Computed values

HSE06 gives a V_N–H complex near the Si₃N₄/polar GaN interface (N-face GaN(0001̄)/Si₃N₄, interface no. 2, 6.0 Å on the GaN side) (remark: one site in one model) a net spin moment (charge state -1) of 1 μB, a length of the H atom's shortest bond, to Ga (charge state -1) of 1.661 Å, an intrinsic atomic orbital (IAO) charge of the H atom (charge state -1) of -0.15 e and a largest Hirshfeld spin of one atom, on Ga (charge state -1) of 0.20 μB.
DD-RSH-CAM gives the point defect Pd_Hf in HZO (P2₁) (ordered alloy) a zero phonon line (electron capture at charge -1) of 3.80 eV, a relaxation energy (electron capture at charge -1) of 1.52 eV, a mean phonon energy (electron capture at charge -1) of 74 meV, a lower bound on the Huang Rhys factor (electron capture at charge -1) of 20.6, a classical barrier to nonradiative capture (electron capture at charge -1) of 0.85 eV and an emission peak if radiative (electron capture at charge -1) of 2.28 eV.
r2SCAN+rVV10 gives V_O near the interfaces of SiO₂ on polar-terminated GaN (1.1 Å into the amorphous SiO2 from interface 2, the N face, (000-1), of GaN against SiO2, total charge 0, reaction: Si-Si + HF → Si-F + H-Si) (remark: one path at one site in one model; not checked against measurements) an energy of the initial state relative to the neutral site alone and HF in the gas of -0.61 eV and an energy of the final state relative to the neutral site alone and HF in the gas of -0.63 eV.
r2SCAN with half a core hole gives an O atom (of a hydroxyl; neighbours Ga at 1.93 Å (which has 4 O), Zn at 2.00 Å (4 O), Ga at 2.29 Å (5 O); H at 0.968 Å; 0.97 Å from the defect) at interstitial H (charge +1; as a hydroxyl; nearest metals Ga at 2.5 Å, Zn at 2.5 Å, Ga at 2.7 Å, Ga at 3.4 Å and In at 3.4 Å) in melt-quenched amorphous InGaZnO₄ (quench rate 270 K/ps) (remark: such values missed their lab check; a learned potential made the glass) a shift of the onset of the O K-edge absorption (relative to the same atom without the defect) of 1.99 eV and a shift of the centroid of the O K-edge absorption (relative to the same atom without the defect) of 1.01 eV.
HSE06 predicts that the Ti_Si–C_Si complex in beta-silicon nitride (charge -3, spin 1/2, about C1 symmetry, nucleus: Si with 4 N at 1.67 to 1.76 Å, 3.03 Å from the atom with the most spin) (remark: the isotropic part lacks core polarization) has a principal ²⁹Si hyperfine value (smallest in size) of -23.9 MHz, a principal ²⁹Si hyperfine value (middle in size) of -24.4 MHz and a principal ²⁹Si hyperfine value (largest in size) of -26.5 MHz.
r2SCAN predicts that an O atom (bonded to 2 Ga and 1 Zn; 2.62 Å from the defect) at interstitial H (charge -1; as a hydroxyl; nearest metals Ga at 2.5 Å, Ga at 2.6 Å, Zn at 2.6 Å, Zn at 2.9 Å and Zn at 3.4 Å) in gallium zinc oxide (amorphous, 1 Ga per 1 Zn) (remark: such values missed their lab check; a learned potential made the glass; metals trap two of the electrons; includes a lasting rearrangement of the glass) has a quadrupole coupling C_Q of ¹⁷O of 5.94 MHz and a field-gradient asymmetry η of 0.21.
HSE06 ΔSCF on r2SCAN geometries gives an In atom (neighbours O at 2.01, 2.12, 2.16 and 2.23 Å; H at 1.84 Å; nearest metal In at 3.29 Å; 1.84 Å from the defect) at an O vacancy holding two H (charge 0; as two H on metals; the missing O was bonded to 4 In; nearest metals In at 2.2 Å, In at 2.2 Å, In at 2.2 Å, In at 2.4 Å and In at 3.7 Å) in indium gallium oxide (amorphous, 3 In per 1 Ga) (remark: not checked against measurements; a learned potential made the glass) a core-level In 3d binding-energy shift (relative to its element's mean in the defect-free film) of 0.10 eV.
r2SCAN gives C interstitial defect in the vicinity of the nitrided SiO₂/4H-SiC{0001} polar-face interface (0.6 Å into the amorphous SiO2 from interface 2, the C face, (000-1), of 4H-SiC against nitrided SiO2, bonded to 2 C at charge +2, bonded to 1 C + 3 Si at charge -2) (remark: one site in one model; one charge is only metastable; includes a wider rearrangement of the stack; the defect moves or rebonds away from this site; not converged with the cell's size; its depth differs with its charge; the same calculation in HSE06 missed its lab check) a transition level above valence band of 4H-SiC (+2/+1) of -1.69 eV.
ωB97M-V/C-PCM//B3LYP-D4 predicts that solution-phase Si–Cl scission by HF (halogen-etched silicon model cluster Si(SiH₃)₃–Cl, water as solvent) (microsolvated by 2 extra waters, 1 mol/L etchant, associative route) (remark: this method missed its lab check) has a Gibbs energy barrier at 25 °C (largest rise from the reactants or any minimum reached first) of 75.8 kJ/mol and a log10 of the Eyring rate per bond in s⁻¹ (25 °C, 1 mol/L of etchant) of -0.5.
r2SCAN+rVV10 gives the reaction Si-H* + B(OEt)3 → Si-B(OEt)2* + EtOH (ligand exchange on a hydrogen-ended surface) on Si(100)-2×1 slab with the dangling bond of every dimer atom saturated by one H (simulation cell of area 1.18 nm²) a zero-point correction to the activation barrier (from the adsorbed state) of 0.01 eV, a zero-point correction to the transition-state energy (relative to the separated reactants) of 0.00 eV, a zero-point correction to the adsorption energy before reaction of 0.00 eV and a zero-point correction to the reaction energy (from the separated reactants to the separated products) of 0.04 eV.
r2SCAN predicts that an O atom (bonded to 2 In and 1 Zn; 3.42 Å from the defect) at an O vacancy (charge 0; the missing O was bonded to 3 In and 1 Zn; nearest metals In at 2.1 Å, In at 2.1 Å, Zn at 2.6 Å, In at 2.9 Å and Zn at 3.7 Å) in amorphous In-Ga-Zn-O (In:Ga:Zn = 10:1:1) (remark: not checked against measurements; a learned potential made the glass; with the core hole its sign may differ) has an initial-state O 1s binding-energy shift (relative to its element's mean in the defect-free film) of 0.21 eV and an initial-state O 1s binding-energy shift (relative to the same atom without the defect) of 0.46 eV.
collision-limit rate theory on PW6B95-D3(BJ)//ωB97X-D3(BJ) gives the gas-phase ligand exchange MoH3Cl2 + BH3 → MoH4Cl + BH2Cl (remark: not checked against measurements; no saddle was found, and the real rate may be far lower; the pair may lose H2 instead) a log10 of an upper bound on the rate constant in cm³ molecule⁻¹ s⁻¹ (100 °C, high-pressure limit) of -16.5, a log10 of an upper bound on the rate constant in cm³ molecule⁻¹ s⁻¹ (200 °C, high-pressure limit) of -14.8, a log10 of an upper bound on the rate constant in cm³ molecule⁻¹ s⁻¹ (300 °C, high-pressure limit) of -13.6 and a log10 of an upper bound on the rate constant in cm³ molecule⁻¹ s⁻¹ (400 °C, high-pressure limit) of -12.8.
LDA on r2SCAN+rVV10 geometries predicts that a short-circuited TiN(111)/Al₀.₆₇Sc₀.₃₃N(0001)/TiN(111) capacitor with a wurtzite film and Ti-terminated electrodes (8 cation planes thick, ordered alloy with zigzag chains of the rarer cation, rock-salt TiN strained to fit the film, abrupt single-domain model, polarized from bottom to top, with one added H atom in the layer of cation plane 6 from the bottom, one per 55 Å², neutral cell) (remark: not checked against measurements; the electrode is strained by up to 5.6%) has a formation energy of the added H (relative to H2 at 0 K, uncorrected) of 0.86 eV.
RPBE predicts that Nb (Im-3m) (in tension along [111], other stresses relaxed) (remark: not checked against measurements; in r2SCAN an instability sets in before the peak) has an engineering tensile strain at the peak stress of 35 %.
HSE06 on r2SCAN geometries predicts that an O atom (bonded to 2 Ga and 1 Zn at 1.83 to 1.91 Å) in amorphous In-Ga-Zn-O (In:Ga:Zn = 2:3:1) (defect-free, melt-quenched sample 6) (remark: such values missed their lab check; a learned potential made the glass) has a quadrupole coupling C_Q of ¹⁷O of 6.05 MHz.
PBEsol ΔSCF on r2SCAN geometries predicts that the Se_P–Be_In complex in zinc-blende indium(III) phosphide (F4̄3m) (charge 0, atom: In with 3 P at 2.54 to 2.55 Å and 1 Se at 2.71 Å, 2.7 Å from the defect) (remark: such values missed their lab check, which had only other elements; one k-point can split like atoms by about 0.3 eV) has a core-level In 3d binding-energy shift (relative to the perfect crystal) of 0.24 eV.